Calculations on bis(cyclopentadienyl)cobalt adsorbed on a full inhibitor layer of acetic acid (bound by AcOH + OH* → C2H3O2* + H2O; 3.4 per nm²) on OH-terminated amorphous SiO₂ (4.1 OH nm⁻²) (1.45 nm² supercell) with optB88-vdW//r2SCAN+rVV10 (remark: not checked against measurements; one patch of a glass that a learned potential made; the slab has a lower form) yield a molecular E_ads, negative for exothermic adsorption of -0.80 eV.

Calculations on an O vacancy occupied by two H in amorphous In-Ga-Zn oxide with In:Ga:Zn = 1:2:1 (mean value over the sites) with DD-PBE0 + transition-state theory with r2SCAN prefactors (remark: a learned potential made the glass; not checked against measurements) yield a common logarithm of the jump frequency in s⁻¹ for the lowest-barrier H migration step among metal cations, charge state 0, at 100 °C of 3.8, a common logarithm of the jump frequency in s⁻¹ for the lowest-barrier H migration step among metal cations, charge state 0, at 250 °C of 6.3 and a common logarithm of the jump frequency in s⁻¹ for the lowest-barrier H migration step among metal cations, charge state 0, at 400 °C of 7.8.

With ωB97M-V//ωB97X-D3(BJ), we obtain for the gas-phase dissociative electron attachment e⁻ + YOCl → YO + Cl⁻ (remark: not checked against measurements) a thermochemical threshold at 0 K of 1.20 eV.

Calculations on the O atom (of those within 4 Å) whose 1s level changes most at an O vacancy holding one H (charge -1; with two electrons trapped on metals) in amorphous InGaZnO4 of low density (5.53 g/cm³) with LAK ΔSCF on r2SCAN geometries (remark: not checked against measurements; a learned potential made the glass; without the cell's charged background, about 0.2 eV higher per unit of positive charge; some sites may ionize in a larger cell; some sites aren't minima in HSE06; some sites include a lasting rearrangement of the glass; most sites are probably less stable than at charge +1) yield a mean O 1s binding energy of 24 sites minus that of all O atoms in the defect-free film of -0.27 eV, an O 1s chemical shift with respect to the average O 1s binding energy in the defect-free film, lowest of 24 sites of -1.28 eV, a highest O 1s core-level shift among 24 sites, relative to the mean O 1s binding energy of the defect-free film of 0.92 eV, a ΔBE(O 1s) vs. the defect-free film's O mean, avg. of the 3 sites bonded to 2 In + 1 Ga of -0.35 eV, an avg. ΔBE(O 1s) (6 sites bonded to 1 In + 1 Ga + 1 Zn, vs. mean O BE of the defect-free film) of -0.57 eV and an avg. ΔBE(O 1s) (3 sites bonded to 1 In + 1 Ga + 2 Zn, vs. mean O BE of the defect-free film) of -0.17 eV.

With ωB97M-V without VV10//ωB97X-D3(BJ), we obtain for gaseous SiPh(OMe)3 (name: trimethoxy(phenyl)silane) a total dipole moment of 0.97 D.

Calculations on an O atom (bonded to 1 Ga and 2 Zn; to 1 Ga and 3 Zn without the defect; 2.96 Å from the defect) at an O vacancy holding one H (charge +1; as H on metal; the missing O was bonded to 4 Zn; nearest metals Zn at 1.8 Å, Zn at 2.0 Å, Zn at 2.5 Å, Zn at 3.0 Å and Ga at 3.0 Å) in amorphous gallium zinc oxide with an atomic Ga:Zn ratio of 1:2 with LAK on r2SCAN geometries (remark: such values missed their lab check; a learned potential made the glass) yield a ¹⁷O quadrupolar coupling constant C_Q of 3.69 MHz.

Calculations on the second transition state in the aqueous cleavage of the Hf-O bond of Hf(OH)3-OHf(OH)3 (a cluster model of HfO2) by NH2OH (by its O) (3 further explicit waters, etchant at 1 mol/L, a path on which the metal first binds the new group; at this point: H transfer) with B3LYP-D4/C-PCM yield a Hf–O_LG distance (LG: leaving group) of 2.188 Å and an imaginary frequency (absolute value) of 824 cm^-1.

With r2SCAN on HSE06 geometries, we obtain for a Ge–vacancy defect pair (Ge_Ga–Va_Ga) in GaN (charge 0, spin 1, about C1 symmetry, nucleus: Ga with 4 N at 1.92 to 1.95 Å, 1.92 Å from the atom with the most spin, the lower in isotropic coupling's size of 2 such) (remark: the isotropic part lacks core polarization; in a test radical the isotropic part was over 25% off the all-electron value) an isotropic hyperfine parameter a(⁶⁹Ga) of -51.7 MHz and a ⁶⁹Ga anisotropic hyperfine parameter b (A∥ = a + 2b) of 0.60 MHz.

With r2SCAN-D4/SMD//B3LYP-D4, we obtain for the aqueous cleavage of the Si-N bond of Si(NHSiH3)3-NH2 (a cluster model of silicon nitride) by HO2⁻ (keeping its O-O bond) (3 additional explicit water molecules, 1 M etchant, associative mechanism) (remark: this method missed its lab check) a Gibbs free energy of association of the separated reactants into the reactant complex at 25 °C of 3.6 kJ/mol, a Gibbs energy of activation Δ‡G for TS1 measured from the isolated reactants (formation of the Si-O bond, 25 °C) of 45.3 kJ/mol, a ΔG of the first intermediate (adduct) vs. separated reactants at 25 °C of 28.5 kJ/mol, a Gibbs energy ΔG of transition state 2 (transfer of hydrogen) relative to the infinitely separated reactants at 25 °C of 37.6 kJ/mol, a relative free energy at 25 °C of the adduct formed as the second intermediate, with the sum of the isolated reactants set to zero of 4.7 kJ/mol and a TS3 free energy referenced to the free reactants (Si-O bond making, 25 °C) of 41.3 kJ/mol.

Calculations on the gas-phase ion-pair formation e⁻ + Ir(allyl)(CO)3 → Ir(allyl)(CO)2⁻ + CO⁺ + e⁻ with B2GP-PLYP-D3(BJ)//ωB97X-D3(BJ) (remark: not checked against measurements) yield a thermochemical threshold at 0 K of 14.33 eV.

Calculations on tetragonal ZrO₂:Ce (P42/nmc, Ce at 6.25% of cations) (epitaxial constraint: polar phase (111), biaxial strain 0%, orientation of lowest energy for this phase, 1 SQS, Zr₃₀Ce₂O₆₄) with DFT (r2SCAN) (remark: not checked against measurements) yield a smallest of the three pseudocubic lattice parameters of 5.114 Å, a middle pseudocubic lattice parameter of 5.118 Å and a longest cell edge in the pseudocubic setting of 5.253 Å.

Calculations on N₂H₄* dissociation to NH₂NH* + H* on CH₂CHCH₂/Rh(111) with 3.0 CH₂CHCH₂ species/nm² (surface cell area 1.01 nm²) with r2SCAN+rVV10//rev-vdW-DF2 (remark: the same calculation in rev-vdW-DF2 missed its lab check on clean surfaces' barriers; any barrier to entering the layer is left out; the slab's lower magnetic state isn't used) yield a transition-state level on the energy profile, with the gas-phase reactant as zero of -0.55 eV.

With HSE06 on r2SCAN+rVV10 geometries, we obtain for a free-standing (100) film of 8 cation layers cut from tetragonal (P42/nmc) Hf0.5Zr0.5O2 (indexed on a 3.6 × 3.6 × 5.2 Å cell, Hf and Zr in alternate planes, in-plane lattice relaxed, with areas as cut, bare) (remark: not checked against measurements; the film left that phase as it relaxed, and what it became depends on the search; the k-mesh can miss a band edge) an E_vac − E_VBM averaged over both surfaces of 7.56 eV, an Eea averaged over the two sides of 2.02 eV and a calculated band-gap energy (counting any surface states) of 5.54 eV.

With r2SCAN+rVV10//rev-vdW-DF2, we obtain for the reaction Co(CO)₄(g) + 2 SiH₃N(CH₃)₂(g) → CoSi₂(s) + 2 CH₃NCH₂(g) + 4 CO(g) + 4 H₂(g) (remark: this method missed its lab check, putting depositions too far uphill) a reaction energy (electronic) of 4.10 eV, a ΔG_rxn (200 °C, each gas at 1 bar) of -0.69 eV, a ΔG_rxn (300 °C, each gas at 1 bar) of -1.55 eV and a ΔG_rxn (400 °C, each gas at 1 bar) of -2.41 eV.

Calculations on substitutional Sn on the Al site (Sn_Al) in AlN (q = +1, w/o free-carrier scattering, directional avg.) with HSE06 (partly with r2SCAN force constants) + T-matrix and Boltzmann transport (remark: the same calculation in r2SCAN missed its lab check on dopants that give free carriers; the defect's scattering is probably a little low) yield a defect density required to reduce the lattice thermal conductivity by 10% at 300 K of 2.7e+18 cm^-3 and a defect density required to reduce the lattice thermal conductivity by 50% at 300 K of 5.6e+19 cm^-3.

With LAK on r2SCAN geometries, we obtain for an O atom (bonded to 1 In and 2 Ga; 2.35 Å from the defect) at interstitial H (charge +1; as a hydroxyl; nearest metals Ga at 2.3 Å, Zn at 2.7 Å, In at 2.7 Å, Ga at 2.9 Å and In at 2.9 Å) in amorphous InGaZnO_x (In/Ga/Zn molar ratio 1/3/2) (remark: such values missed their lab check; a learned potential made the glass) a ¹⁷O quadrupolar coupling constant C_Q of 4.61 MHz.